Simulation summary

compound & space group & case & method & remark & result \\
\hline
CaYO4 & Cm & - & SOGGA & - & density of states within about 0.2 eV of the Fermi level 0.860 states/eV per atom \\
orthorhombic SrZn$_3$ & #59 & - & PET-OMAD-S (machine-learned potential) & - & volume 21.4 Å³/atom \\
LiTaO2 & P63/mmc & (11-20) surface, 5.8 Å film & LDA & - & ionization energy 3.02 eV \\
rhombohedral CrRu$_2$Sn & #166 & Fe atom occupying a Cr lattice site (FeCr), 1 in every 8 substituted & r²SCAN & doubtful: the average over energy may be far from the value at the Fermi level itself, and can even change the other way & density of states within about 0.4 eV of the Fermi level 0.281 states/eV per atom \\